Relaxed structures from a DFT study of these cases:
- solid La(C9H15O2)3(phen) (C9H15O2 has SMILES CC(C)C(=O)C=C([O-])C(C)C); molecular crystal, hypothetical packing copied from the Dy analogue
- gaseous La(C9H15O2)3(phen) (C9H15O2 has SMILES CC(C)C(=O)C=C([O-])C(C)C); hypothetical packing copied from the Dy analogue

They can include metastable forms, forms that only their symmetry keeps from distorting, and reference structures, such as a clean host or a free molecule. Many lattices were held, and may come from another functional.

The crystal (LaC39H53N2O6), relaxed in rev-vdW-DF2 with the lattice free:
{"group": "P2_1/c", "cell": {"a": 12.564, "b": 24.538, "c": 16.188, "beta": 128.03}, "sites": [["C", "4e", 0.026, 0.0779, 0.632], ["C", "4e", 0.0315, 0.21, 0.3238], ["C", "4e", 0.034, 0.0635, 0.187], ["C", "4e", 0.0353, 0.5084, 0.3559], ["C", "4e", 0.0568, 0.7312, 0.4482], ["C", "4e", 0.0627, 0.6901, 0.5128], ["C", "4e", 0.0629, 0.2375, 0.6145], ["C", "4e", 0.0982, 0.7295, 0.2167], ["C", "4e", 0.1131, 0.572, 0.9506], ["C", "4e", 0.1195, 0.063, 0.3071], ["C", "4e", 0.1233, 0.0742, 0.1538], ["C", "4e", 0.1264, 0.055, 0.6175], ["C", "4e", 0.1403, 0.2431, 0.3512], ["C", "4e", 0.1544, 0.209, 0.0471], ["C", "4e", 0.163, 0.6511, 0.1533], ["C", "4e", 0.1692, 0.7391, 0.4476], ["C", "4e", 0.1694, 0.2494, 0.6132], ["C", "4e", 0.1768, 0.5055, 0.4328], ["C", "4e", 0.1829, 0.6571, 0.5779], ["C", "4e", 0.2078, 0.6878, 0.2466], ["C", "4e", 0.2087, 0.1015, 0.6185], ["C", "4e", 0.2181, 0.5937, 0.9522], ["C", "4e", 0.2191, 0.0133, 0.7039], ["C", "4e", 0.2496, 0.0431, 0.981], ["C", "4e", 0.2745, 0.2166, 0.3905], ["C", "4e", 0.2802, 0.7061, 0.5054], ["C", "4e", 0.2902, 0.6644, 0.5718], ["C", "4e", 0.2972, 0.5879, 0.7], ["C", "4e", 0.3404, 0.1876, 0.4962], ["C", "4e", 0.3425, 0.7154, 0.2914], ["C", "4e", 0.3628, 0.5878, 0.0526], ["C", "4e", 0.3711, 0.2414, 0.8997], ["C", "4e", 0.4027, 0.0412, 0.065], ["C", "4e", 0.4039, 0.63, 0.6339], ["C", "4e", 0.407, 0.5913, 0.6975], ["C", "4e", 0.4283, 0.6441, 0.0923], ["C", "4e", 0.4422, 0.0674, 0.1663], ["C", "4e", 0.4439, 0.5516, 0.0323], ["C", "4e", 0.4703, 0.0715, 0.0252], ["H", "4e", 0.044, 0.5957, 0.346], ["H", "4e", 0.047, 0.1659, 0.3309], ["H", "4e", 0.0561, 0.0592, 0.3327], ["H", "4e", 0.0648, 0.0739, 0.0679], ["H", "4e", 0.069, 0.0348, 0.5402], ["H", "4e", 0.0703, 0.6281, 0.1232], ["H", "4e", 0.0704, 0.2049, 0.6639], ["H", "4e", 0.1418, 0.5516, 0.0215], ["H", "4e", 0.1429, 0.1318, 0.5569], ["H", "4e", 0.1439, 0.6754, 0.0881], ["H", "4e", 0.1618, 0.5218, 0.2007], ["H", "4e", 0.164, 0.7284, 0.8989], ["H", "4e", 0.1742, 0.1141, 0.1833], ["H", "4e", 0.1799, 0.1005, 0.341], ["H", "4e", 0.1889, 0.0279, 0.3391], ["H", "4e", 0.2013, 0.0423, 0.1865], ["H", "4e", 0.2208, 0.6615, 0.3082], ["H", "4e", 0.2335, 0.5437, 0.459], ["H", "4e", 0.2362, 0.1987, 0.0434], ["H", "4e", 0.243, 0.6214, 0.1768], ["H", "4e", 0.251, 0.1853, 0.332], ["H", "4e", 0.264, 0.2265, 0.6612], ["H", "4e", 0.2675, 0.1226, 0.695], ["H", "4e", 0.2717, 0.0326, 0.7815], ["H", "4e", 0.2731, 0.1569, 0.4915], ["H", "4e", 0.2792, 0.0855, 0.6053], ["H", "4e", 0.2951, 0.502, 0.1962], ["H", "4e", 0.2967, 0.5583, 0.7504], ["H", "4e", 0.3224, 0.2174, 0.8275], ["H", "4e", 0.3341, 0.7403, 0.2308], ["H", "4e", 0.3592, 0.568, 0.1118], ["H", "4e", 0.3642, 0.7113, 0.5026], ["H", "4e", 0.3665, 0.2175, 0.5572], ["H", "4e", 0.3744, 0.7429, 0.3566], ["H", "4e", 0.3763, 0.6695, 0.1137], ["H", "4e", 0.3983, 0.1086, 0.1497], ["H", "4e", 0.3992, 0.5106, 0.0061], ["H", "4e", 0.4047, 0.2124, 0.9635], ["H", "4e", 0.4055, 0.0435, 0.2019], ["H", "4e", 0.4187, 0.5702, 0.4157], ["H", "4e", 0.4217, 0.6845, 0.3193], ["H", "4e", 0.423, 0.6652, 0.0299], ["H", "4e", 0.4348, 0.1672, 0.5225], ["H", "4e", 0.4354, 0.5018, 0.5801], ["H", "4e", 0.4369, 0.1143, 0.0086], ["H", "4e", 0.4429, 0.0531, 0.9523], ["H", "4e", 0.4457, 0.5698, 0.9708], ["H", "4e", 0.4472, 0.571, 0.2762], ["H", "4e", 0.4509, 0.0474, 0.3959], ["H", "4e", 0.46, 0.2379, 0.4163], ["H", "4e", 0.4647, 0.1403, 0.3383], ["H", "4e", 0.488, 0.6342, 0.6306], ["H", "4e", 0.493, 0.5638, 0.7459], ["La", "4e", 0.0139, 0.6306, 0.6884], ["N", "4e", 0.0416, 0.1801, 0.9848], ["N", "4e", 0.1889, 0.6197, 0.6426], ["O", "4e", 0.0436, 0.5329, 0.6818], ["O", "4e", 0.076, 0.1023, 0.7186], ["O", "4e", 0.1316, 0.7203, 0.7326], ["O", "4e", 0.1359, 0.2049, 0.8457], ["O", "4e", 0.197, 0.0907, 0.9595], ["O", "4e", 0.202, 0.6186, 0.8757]]}

A free molecule (39 C, 53 H, 1 La, 2 N and 6 O atoms), relaxed in rev-vdW-DF2:
101
pbc="F F F"
H -1.98 -5.817 -3.405
H -4.032 -4.45 -3.639
H 0.32 -6.112 -2.438
H -5.311 -2.36 -3.082
H 2.17 -5.191 -1.009
H -5.379 -0.153 -1.884
H -0.602 -0.311 4.902
H -0.248 4.939 0.791
H 3.18 -0.887 -3.714
H 1.853 -2.946 0.083
H -3.365 0.563 -0.554
H -3.98 -1.17 3.921
H -4.973 0.305 4.083
H -4.317 -0.165 2.488
H -2.145 2.762 3.564
H -3.895 2.61 3.89
H -3.234 2.178 2.284
H 0.95 -3.655 4.187
H 2.667 -3.456 4.631
H 2.155 -3.274 2.929
H 2.804 0.283 4.107
H 3.235 -0.911 2.859
H 3.761 -1.158 4.553
H 3.408 3.814 1.202
H 3.219 2.419 2.292
H 3.699 4.011 2.952
H 1.193 2.348 3.948
H 0.095 3.75 4.025
H 1.777 3.91 4.598
H -0.75 4.379 -2.836
H -2.468 4.753 -3.144
H -1.944 3.06 -2.898
H -4.184 4.567 -1.253
H -3.683 3.976 0.356
H -3.722 2.858 -1.035
H 0.26 -2.735 -4.528
H -0.549 -1.919 -5.895
H -1.134 -1.66 -4.228
H 0.677 1.565 -5.07
H -0.875 0.89 -4.515
H -0.327 0.61 -6.196
H 4.412 -2.874 -0.931
H 4.281 -1.799 0.492
H 5.864 -2.059 -0.294
H 4.928 1.419 -1.428
H 6.171 0.449 -0.59
H 4.592 0.758 0.192
H -2.618 0.688 4.907
H 1.337 -1.405 5.233
H 1.446 4.938 2.301
H -1.831 5.268 -0.756
H 1.601 -0.757 -5.31
H 4.994 -0.907 -2.367
O -1.756 0.063 1.806
O 0.738 -1.268 2.012
O 0.903 1.866 1.305
O -1.171 2.06 -0.596
O 0.209 -0.177 -2.399
O 2.326 -0.342 -0.548
C -2.064 -4.849 -2.904
C -3.195 -4.096 -3.033
C 0.224 -5.142 -1.943
C -4.464 -2.015 -2.484
C 1.242 -4.638 -1.159
C -4.503 -0.801 -1.827
C -0.562 -0.405 3.815
C -0.208 3.86 0.636
C 2.485 -0.674 -2.9
C -0.963 -4.394 -2.11
C -3.312 -2.827 -2.381
C 1.072 -3.381 -0.547
C -3.382 -0.396 -1.078
C -1.04 -3.136 -1.453
C -2.234 -2.335 -1.595
C -1.66 0.089 3.08
C 0.553 -1.066 3.262
C 0.726 3.127 1.397
C -1.091 3.304 -0.31
C 1.13 -0.466 -3.234
C 3.016 -0.569 -1.599
N -0.029 -2.653 -0.691
N -2.284 -1.135 -0.97
C -4.104 -0.135 3.568
C -3.041 2.152 3.368
C 1.866 -3.083 3.974
C 2.941 -0.793 3.914
C 3.069 3.506 2.204
C 1.135 3.442 3.835
C -1.784 4.101 -2.579
C -3.494 3.89 -0.726
C -0.233 -1.802 -4.846
C 0.004 0.697 -5.149
C 4.785 -1.941 -0.478
C 5.089 0.552 -0.768
C -2.842 0.7 3.827
C 1.65 -1.58 4.189
C 1.591 3.85 2.424
C -2.037 4.23 -1.07
C 0.7 -0.592 -4.694
C 4.519 -0.732 -1.386
La -0.02 -0.005 0.068

A free molecule (39 C, 53 H, 1 La, 2 N and 6 O atoms), relaxed in rev-vdW-DF2:
101
pbc="F F F"
H 6.125 -3.037 1.52
H 5.143 -2.858 3.787
H 5.985 -2.541 -0.939
H 3.29 -2.059 5.281
H 4.713 -1.499 -2.839
H 1.085 -0.875 5.503
H 0.478 4.884 -0.543
H -4.822 1.065 1.03
H 0.39 -4.367 -2.411
H 2.519 -0.367 -2.349
H -0.016 0.029 3.427
H 1.994 4.493 2.741
H 0.76 4.958 3.945
H 1.019 3.235 3.546
H -2.241 4.116 1.805
H -1.723 4.751 3.392
H -1.5 3.02 2.996
H 2.789 2.234 -3.333
H 3.403 3.688 -2.503
H 2.894 3.785 -4.211
H -0.812 3.43 -3.56
H 0.268 2.065 -3.931
H 0.429 3.604 -4.833
H -4.527 0.585 -2.774
H -3.097 1.582 -3.138
H -4.739 2.239 -3.412
H -2.543 3.634 -1.614
H -3.657 4.049 -0.287
H -4.181 4.254 -1.98
H -3.963 -2.446 2.435
H -4.052 -2.173 4.197
H -2.48 -2.078 3.346
H -3.741 0.176 5.154
H -3.39 1.549 4.068
H -2.152 0.298 4.352
H 2.576 -4.493 0.551
H 1.819 -5.669 1.66
H 1.546 -3.919 1.893
H -0.711 -6.032 1.62
H -1.724 -5.165 0.434
H -1.006 -4.276 1.801
H 2.104 -1.934 -4.524
H 1.019 -0.512 -4.541
H 1.057 -1.63 -5.934
H -2.199 -2.52 -4.248
H -1.453 -1.987 -5.78
H -1.548 -0.867 -4.388
H -0.062 5.352 1.592
H 1.134 4.747 -2.692
H -5.16 2.165 -0.926
H -4.84 -0.146 2.922
H 0.562 -5.566 -0.513
H 0.119 -3.455 -4.46
O 0.257 2.105 1.269
O 1.046 1.727 -1.42
O -2.066 1.096 -0.824
O -1.826 -0.243 1.643
O 0.066 -2.42 0.265
O -0.092 -1.084 -2.205
C 5.17 -2.528 1.674
C 4.629 -2.43 2.923
C 5.03 -2.037 -0.771
C 2.783 -1.639 4.408
C 4.332 -1.466 -1.817
C 1.571 -0.99 4.533
C 0.529 3.807 -0.377
C -3.78 0.836 0.804
C 0.261 -3.417 -1.89
C 4.504 -1.967 0.537
C 3.378 -1.765 3.134
C 3.104 -0.833 -1.551
C 0.953 -0.475 3.377
C 3.257 -1.307 0.706
C 2.682 -1.206 2.028
C 0.253 3.335 0.923
C 0.924 2.999 -1.462
C -3.256 1.315 -0.413
C -3.056 0.089 1.755
C 0.242 -3.442 -0.479
C 0.054 -2.264 -2.673
N 2.58 -0.759 -0.332
N 1.487 -0.581 2.166
C 0.992 4.254 3.13
C -1.47 4.043 2.588
C 2.668 3.324 -3.237
C 0.217 3.162 -3.847
C -4.126 1.61 -2.748
C -3.598 3.616 -1.298
C -3.555 -1.852 3.268
C -3.233 0.47 4.222
C 1.668 -4.712 1.138
C -0.831 -5.084 1.073
C 1.112 -1.57 -4.836
C -1.388 -1.916 -4.683
C -0.072 4.338 2.027
C 1.234 3.654 -2.805
C -4.129 2.174 -1.321
C -3.761 -0.351 3.036
C 0.422 -4.775 0.243
C -0.013 -2.393 -4.193
La -0.039 0.038 -0.025
